DFT results

Crystal & Space group & System & Method & Remark & Result \\
\hline
Nb3S6Sn & P6322 & - & r2SCAN meta-GGA & - & cell volume per atom 21.3 Å³ per atom \\
OP2Ti6 & C2/m & - & HSE06 hybrid DFT & - & heat of formation -1.42 eV/atom \\
BaCaCdP2 & Cmc21 & - & DFT (PBEsol) & - & effective mass of electrons 0.35 m_e \\
Au4In2Sr & I4/mmm & - & r2SCAN meta-GGA & - & volumetric mass density 12.17 g/cm^3; mean nearest-neighbor separation 2.875 Å; unit-cell parameter a 7.209 Å; c 5.801 Å; average Sr-site bond length (4 nearest neighbors) 3.116 Å \\
CoIrRhV & Pmmm & biaxially strained by -0.8% in the (001) plane & DFT (PBEsol) & - & cell volume per atom 12.4 Å³ per atom \\
C10H24Cu2N4O8 & P-1 & - & HISS & not the ground state; doubtful & directionally averaged hole effective mass (harmonic mean) 2.724 m_e \\
BaNiP2V & I-4m2 & - & DFT (PBEsol) & without LO-TO splitting & highest phonon wavenumber at q = 0 (without LO–TO splitting) 419 cm-1 \\
MnFe6Ge & P-6m2 & - & DFT (PBEsol) & doubtful & magnetic moment 0.71 μ_B/atom \\
Hf3NbC2Si2 & P3m1 & +4.5% uniaxial strain along [1-100] & MS2 & - & computed electronic band gap 0.00 eV \\
MgSe2TeZn2 & P3m1 & - & TASK & - & directionally averaged hole effective mass (harmonic mean) 0.443 m_e \\
CdGa7 & Fm-3m & - & MACE-MPA-0 (machine-learned potential) & without LO-TO splitting & highest phonon wavenumber at q = 0 (without LO–TO splitting) 140 cm-1 \\
B2 LuZn & - & biaxially strained by -2.4% in the (001) plane, cell otherwise fixed & r2SCAN meta-GGA & - & D(E) averaged from about 0.2 eV below to about 0.2 eV above EF 0.657 states/eV per atom; ⟨vF⟩ 4.922 10⁵ m/s; strain energy 13.04 meV per atom; average in-plane stress (tensile positive) -4.309 GPa \\
RbSe2Y & R-3m & - & HSE06 hybrid DFT & - & computed smallest valence-to-conduction band gap at the same k-point 3.654 eV \\
Nb6W & R-3 & - & DFT (PBEsol) & - & D(E) averaged from about 0.2 eV below to about 0.2 eV above EF 1.176 states/eV per atom \\
Li2SnP2 & P-3m1 & - & HSE06 hybrid DFT & - & computed smallest valence-to-conduction band gap at the same k-point 1.238 eV \\
Sr4ZnCdSi4O2S12 & P-4 & +1% uniaxial strain along [100] & HSE06 hybrid DFT & - & effective mass of electrons 0.36 m_e \\
LaPd4Ag & F-43m & - & r2SCAN meta-GGA & - & D(E) averaged from about 0.2 eV below to about 0.2 eV above EF 0.778 states/eV per atom; G_VRH 41.55 GPa; polycrystalline Young's modulus (Hill) 112.4 GPa; elastic constant C11 172.4 GPa; elastic constant C12 104.2 GPa; elastic constant C44 47.38 GPa \\
BrINa & Cm & - & HSE06 hybrid DFT & - & computed smallest valence-to-conduction band gap at the same k-point 1.741 eV \\
Ba5Hf4O13 & I4/mmm & +1% uniaxial deformation along [001] & r2SCAN meta-GGA & - & effective mass of electrons 0.82 m_e \\
Ge5Se7 & C2/m & +3% uniaxial deformation along [100] & SevenNet-0 (machine-learned potential) & - & cell volume per atom 26.2 Å³ per atom \\
Ag5CrP & P4/mmm & in the unit cell of CrPd5P & r2SCAN meta-GGA & - & magnetic moment 0.64 μ_B/atom \\
CdTe6Zn5 & P3m1 & - & HSE12s & - & computed electronic band gap 1.98 eV \\
Co3Ni & P-6m2 & biaxially strained by +0.5% in the (0001) plane & DFT (PBEsol) & - & unit-cell parameter a 2.474 Å; c 7.950 Å; volumetric mass density 9.276 g/cm^3; mean nearest-neighbor separation 2.444 Å; minimum distance from Ni to its nearest neighbors 2.454 Å; longest Ni–neighbour distance in the first coordination sphere 2.474 Å \\
Ba3Sc2Bi4 & C2/m & +1.5% biaxial strain in the (100) plane & r2SCAN meta-GGA & - & effective mass of electrons 1.06 m_e \\